With PET-OMAD-S (machine-learned potential), we obtain for Sn₂GeSi (R3m) a softest optical mode frequency at q = 0 (negative if unstable) of 40.55 cm⁻¹. Calculations on YScAlN₃ (P3m1) (+2.4% axial strain along [1-100] at fixed cross-section) with LDA yield a softest optical mode frequency at q = 0 (negative if unstable) of 142.3 cm⁻¹. Calculations on TiTa (Cmmm) (+2.4% axial strain along [100] at fixed cross-section) with EAM (force field) yield a softest optical mode frequency at q = 0 (negative if unstable) of 78.36 cm⁻¹. Calculations on Sr₂ScBiO₆ (C2/c) with SevenNet-l3i5+D3(BJ) (machine-learned potential) yield a softest optical mode frequency at q = 0 (negative if unstable) of -91.88 cm⁻¹. Calculations on Fe₄Co₃Pt (Cmmm) with PET-OMat-S (machine-learned potential) yield a softest optical mode frequency at q = 0 (negative if unstable) of 78.14 cm⁻¹. With PBEsol, we obtain for InGaPAs (P3m1) ((0001) in-plane biaxial strain of -2.4%) a softest optical mode frequency at q = 0 (negative if unstable) of 47.20 cm⁻¹. Calculations on trigonal Te (P3121) with LDA yield a softest optical mode frequency at q = 0 (negative if unstable) of 79.72 cm⁻¹. Calculations on NiZnSn2 (P-3m1) (at 7.5 GPa) with PET-OMat-S (machine-learned potential) yield a softest optical mode frequency at q = 0 (negative if unstable) of 122.8 cm⁻¹.